DFT results

When phoenicochroite (basic lead chromate) is calculated with r²SCAN, the electron band mass is 2.00 m₀.
We ran r2SCAN+rVV10 on Nb3SI3Cl4 in P3m1 and found that its theoretical band gap E$_{g}$ is 1.0 eV.
We ran r²SCAN on monoclinic U$_{2}$Mo$_{3}$Si$_{4}$ in P2$_{1}$/c, No. 14 and found that its avg. Bader charge (U) is 1.23 e, its avg. Bader charge (Mo) is 0.25 e and its avg. Bader charge (Si) is -0.80 e.
When Tl3WBr8 in Cmc21 is calculated with r2SCAN+U+rVV10, the average volume per atom is 32 Å3/atom.
We ran r²SCAN on tetragonal La$_{2}$Rh$_{4}$Ge$_{3}$Si in P$\bar{4}$m2, No. 115 and found that its imaginary part of the interband dielectric function at 0.5 eV is 58, its imaginary part of the interband dielectric function at 0.75 eV is 52, its imaginary part of the interband dielectric function at 1 eV is 43, its imaginary part of the interband dielectric function at 1.25 eV is 26, its imaginary part of the interband dielectric function at 1.5 eV is 16 and its imaginary part of the interband dielectric function at 2 eV is 13.
We ran r²SCAN on NiRhZnIn in F-43m and found that its enthalpy of formation is -0.3 eV atom⁻¹.
When monoclinic TaNb$_{5}$C$_{4}$ in C2/m, No. 12 is calculated with r²SCAN, the (ρλ)_max (worst transport axis) is 36.7 ×10⁻¹⁶ Ω m².
We ran r²SCAN on orthorhombic La$_{3}$CuAg$_{2}$ in Cmmm, No. 65 and found that its CIELAB lightness L* is 77, its CIE 1976 a* coordinate is -4, its b* value is 4 and its CIELAB chroma is 6.
We ran r²SCAN on Ag2Al in Cm and found that its (ρλ)_max (worst transport axis) is 14.5 ×10⁻¹⁶ Ω m².
We ran r²SCAN on orthorhombic Cr$_{3}$CAs in Cmcm, No. 63 and found that its net magnetic moment μ is 0.6 μ_B/atom.
When monoclinic Ca$_{2}$NiWO$_{6}$ in P2$_{1}$/c, No. 14 is calculated with r2SCAN+U, the principal EFG component V$_{zz}$ at the Ca site is -2.11 ×10²¹ V/m², the EFG asymmetry parameter η at the Ca site is 0.23, the unsigned quadrupole coupling constant (QCC) of Ca is 2.09 MHz, the frequency of the uppermost Ca NQR line is 0.444 MHz, the principal EFG component V$_{zz}$ at the Ni site is -0.85 ×10²¹ V/m² and the EFG asymmetry parameter η at the Ni site is 0.62.
We ran r²SCAN on tetragonal Au$_{6}$InGa in P4/mmm, No. 123 and found that its nearest-neighbour spacing d(Au–Au) is 2.87 Å, its shortest Au–Ga bond length is 2.87 Å and its shortest Au–In bond length is 2.96 Å.
We ran r²SCAN on tetragonal Na$_{4}$ZrMo$_{4}$O$_{16}$ in I4$_{1}$/a, No. 88 and found that its m$_{e}$* (∥ ab) is 4.6 m₀ and its electron m* (∥ c) is 9.0 m₀.
When rhombohedral erbium oxyfluoride is calculated with r²SCAN, the Pugh's ductility index (B/G) is 2.12, the longitudinal sound velocity v$_{L}$ is 5.41 km/s, the shear sound velocity is 2.91 km/s, the average acoustic velocity is 3.25 km/s, the characteristic Debye temperature Θ is 416 K and the amorphous limit of the lattice thermal conductivity is 1.2 W m-1 K-1.
When Mg3Ti4(PO4)6 in P-1 is calculated with r2SCAN+U, the enthalpy of formation is -2.9 eV atom⁻¹.
When AuSn3As in C2/m is calculated with r2SCAN+rVV10, the N(E$_{F}$) is 0.37 per eV per atom.
We ran r²SCAN on hexagonal Mn$_{4}$ZnGeN$_{2}$ in P$\bar{6}$m2, No. 187 and found that its N(E$_{F}$) is 0.41 per eV per atom.
We ran r2SCAN+rVV10 on monoclinic FrSbCl$_{4}$ in C2/m, No. 12 and found that its DOS effective mass m$_{d}$* of the conduction band is 3.3 m₀, its electron effective density of states (Nc) at 300 K is 1.5e+20 cm⁻³, its energy separation between the two lowest conduction bands is 0.02 eV, its effective mass of a hole (m*$_{h}$) is 2.8 m₀, its hole DOS mass m$_{dh}$ is 7.4 m₀ and its effective density of states in the valence band at 300 K is 5e+20 cm⁻³.
We ran r²SCAN on monoclinic Ca$_{4}$Ga$_{2}$Si$_{5}$ in P2/m, No. 10 and found that its gallium 4s occupation number per atom is 1.1, its barycentre of the filled part of the Ga 4s band referenced to the Fermi energy is -7.41 eV, its gallium 4p occupation number per atom is 2.7, its barycentre of the filled part of the Ga 4p band referenced to the Fermi energy is -3.18 eV, its silicon 3p occupation number per atom is 3.3 and its barycentre of the filled part of the Si 3p band referenced to the Fermi energy is -2.76 eV.
When KZnGaF6 in Imma is calculated with r2SCAN shifted to the HSE06 gap, the long-wavelength limit of the optical refractive index n$_{∞}$ is 1.40, the electronic contribution to the dielectric constant is 1.97, the real part of the complex refractive index at 589 nm is 1.41, the long-wavelength Δn is 0.003, the birefringence at 589 nm is 0.003 and the Abbe value is 97.
We ran r²SCAN on tetragonal MgAgGa$_{2}$ in I4/mmm, No. 139 and found that its silver 4d occupation number per atom is 9.8, its barycentre of the filled part of the Ag 4d band referenced to the Fermi energy is -5.42 eV, its gallium 4s occupation number per atom is 1.4, its barycentre of the filled part of the Ga 4s band referenced to the Fermi energy is -5.81 eV, its gallium 4p occupation number per atom is 2.4 and its barycentre of the filled part of the Ga 4p band referenced to the Fermi energy is -3.56 eV.
We ran r²SCAN on monoclinic La$_{3}$RhIn in C2/m, No. 12 and found that its enthalpy of formation is -0.6 eV atom⁻¹.
We ran r2SCAN+rVV10 shifted to the HSE06 gap on Ba2AlPaS6 in Fm-3m and found that its α$_{direct}$ at λ = 589 nm is 0.00 per μm and its ideal solar conversion efficiency of a 0.5 micron thick PV cell without phonon-assisted absorption is 4.5 %.
When rhombohedral BaSr$_{3}$In$_{3}$ in R$\bar{3}$m, No. 166 is calculated with r²SCAN, the unscreened free-carrier plasma energy ħω_p is 2.90 eV, the energy of the lowest plasmon mode is 9.52 eV, the plasmonic quality factor −ε$_{1}$/ε$_{2}$ at 633 nm is 0.20, the total solar absorptance of an opaque surface is 43 %, the luminous transmittance T$_{lum}$ for a 10 nm thin film is 43 % and the spectral width of the hyperbolic regime is 0.00 eV.